Computed values

With HSE06, we obtain for the (Sn_Hf + C_O) complex in monoclinic hafnium dioxide (O sublattice position coordinated by 3 Hf atoms, mean separation 2.08 Å, total spin magnetization 2 μB (charge state 0), 1 μB (charge state -1), metastable state of the -1 defect) (remark: one charge is never the lowest (negative U); the spin is unsure; such energies were too low in their lab check) a classical (Franck-Condon) emission energy for radiative electron capture at charge 0 of 1.50 eV and a vertical absorption energy for exciting an electron from the defect at charge -1 to the conduction band of 3.59 eV.

With DD-r2SCAN, we obtain for the (Va_Si + B_C) complex in 4H-carborundum (hh configuration (C at an h site, Si at an h site), magnetic moment 0 μB in charge state +1 and 1 μB in charge state 0) (remark: one charge is never the lowest (negative U); the same atoms are lower as another defect; the spin is unsure; it has rearranged away from the named sites; such values missed their lab check) a classical (Franck-Condon) emission energy for radiative electron capture at charge +1 of 0.61 eV, a vertical absorption energy for exciting an electron from the defect at charge 0 to the conduction band of 1.74 eV, a vertical transition energy for radiative hole capture, initial charge state 0 of 1.76 eV and an E_abs for hole photoemission to the valence band from q = +1 (vertical) of 2.89 eV.

Calculations on N on O's site in HfZrO4 [Pc] (on the O site with 2 Hf + 1 Zr neighbours at a mean 2.11 Å, net spin 1 μB at charge 0 and 0 μB at charge -1, in a metastable form at charge -1) with DD-r2SCAN (remark: one charge is never the lowest (negative U); the host also self-traps holes; such values missed their lab check) yield a vertical transition energy for radiative hole capture, initial charge state -1 of 1.46 eV and an E_abs for hole photoemission to the valence band from q = 0 (vertical) of 3.99 eV.